[revPBE] tetragonal Hf1 N2 Zr1 (space group P4/mmm), point defect Pb_Zr, biaxial ε_∥ = +1% on (001), 25% Pb: mean density of states in a window of roughly ±0.4 eV centred on E_F = 0.302 states/eV per atom
[PBEsol] monoclinic Ag1 Al1 Te2 (space group Pm), point defect Ni_Ag (site 2 of 4), 1 of 8 replaced: mean density of states in a window of roughly ±0.4 eV centred on E_F = 0.449 states/eV per atom
[PBEsol] rhombohedral C5 Hf4 Ti1 (space group R-3m): mean density of states in a window of roughly ±0.4 eV centred on E_F = 0.156 states/eV per atom
[LDA] monoclinic As1 Bi2 Ga3 (space group Cm), neutral point defect Ga_As, 30-atom supercell: mean density of states in a window of roughly ±0.4 eV centred on E_F = 0.202 states/eV per atom
[PBE] hexagonal C2 Mo1 Si1 (space group P6₃mc), point defect As_C (next to 3 Mo and 1 Si), 1 of 16 replaced (remark: doubtful: the average over energy may be far from the value at the Fermi level itself, and can even change the other way): mean density of states in a window of roughly ±0.4 eV centred on E_F = 0.441 states/eV per atom
[rev-vdW-DF2] tetragonal Ba5 Ge3 (space group P4/ncc) (remark: doubtful: the average over energy may be far from the value at the Fermi level itself, and can even change the other way): mean density of states in a window of roughly ±0.4 eV centred on E_F = 0.601 states/eV per atom
[PBE] orthorhombic Co2 Si3 Ti3 (space group Cmcm): mean density of states in a window of roughly ±0.4 eV centred on E_F = 0.809 states/eV per atom
[r2SCAN] trigonal Al3 N2 P1 (space group P3m1), neutral point defect v_N (site 1 of 4), 36-atom supercell: mean density of states in a window of roughly ±0.4 eV centred on E_F = 0.124 states/eV per atom
[PBEsol] S10 Se1 Sn4 Ta2 Te1, 2D form: mean density of states in a window of roughly ±0.4 eV centred on E_F = 0.219 states/eV per atom, ΔE_mix vs. isostructural 2D TaSn₂S₅Se and 2D TaSn₂S₅Te = 0.384 meV per atom
[r2SCAN+D3(BJ)] trigonal Pt1 Se1 Te1 (space group P3m1), point defect Al_Pt, 1 of 9 replaced: mean density of states in a window of roughly ±0.4 eV centred on E_F = 0.266 states/eV per atom
[r2SCAN] NbWS4 (space group P-6m2), neutral W-on-Nb antisite, 24-atom cell: mean density of states in a window of roughly ±0.4 eV centred on E_F = 0.259 states/eV per atom
[LDA] trigonal S1 Se3 Ta2 (space group P3m1), neutral point defect v_S, 24-atom supercell: mean density of states in a window of roughly ±0.4 eV centred on E_F = 0.492 states/eV per atom
[r2SCAN] hexagonal As1 Pt1 (space group P6₃/mmc), point defect Ge_As, dopant: Ge, 6.25%: mean density of states in a window of roughly ±0.4 eV centred on E_F = 0.479 states/eV per atom
[LDA] Y2AlSi2 (space group Immm): mean density of states in a window of roughly ±0.4 eV centred on E_F = 0.439 states/eV per atom
[PBE] cubic Ag4 In1 Y1 (space group F-43m) (remark: doubtful): mean density of states in a window of roughly ±0.4 eV centred on E_F = 0.138 states/eV per atom
[PBE] cubic Ni4 Zn1 Zr1 (space group F-43m): mean density of states in a window of roughly ±0.4 eV centred on E_F = 0.683 states/eV per atom